DFT results

## interstitial hydrogen near the interface between amorphous Y₂O₃ and the underlying amorphous SiO₂, in a-Y₂O₃, 5.6 Å from interface 2, nearest neighbours 1 O + 1 Y (q = +1) and 4 Y (q = -2)
HSE06 results
remark: one site in one model; its depth differs with its charge; this method missed its lab check
transition level above valence band of amorphous Y2O3 (+1/-1): 2.83 eV
transition level below conduction band of amorphous Y2O3 (+1/-1): 2.33 eV
transition level above valence band of amorphous SiO2 (+1/-1): 4.49 eV
transition level below conduction band of amorphous SiO2 (+1/-1): 2.98 eV